DFT results

monoclinic HfO2(-111), bare, reaction InMe2* → InMe* + Me* (further dissociation; following InMe3 → InMe2* + Me*; the grafted In is bonded to two O of the surface), 1.31 nm² cell / r²SCAN+rVV10 (remark: charges from the smooth valence density) / net Bader charge of the reacting Hf at the TS 2.61 e / net Bader charge of the reacting O at the TS -1.36 e / net Bader charge of the reacting In at the TS 1.49 e / net Bader charge of the reacting C at the TS -0.34 e
α-cristobalite SiO2(101) with 4.9 single silanols per nm², band of the symmetric C-H stretch of CH3 bonded to C (mixed with the antisymmetric C-H stretch of CH2 bonded to C and N; 3 modes per cell) at the reacting site after the step O-H* + Hf(NEtMe)4 → O-Hf(NEtMe)3* + HNEtMe, 1.6 nm² cell / r²SCAN+rVV10 (remark: such values missed their lab check in r2SCAN+rVV10; the product may have lower forms) / harmonic frequency ω of the band's lowest-frequency mode 3009 cm^-1 / upper end of the band's harmonic frequency range 3015 cm^-1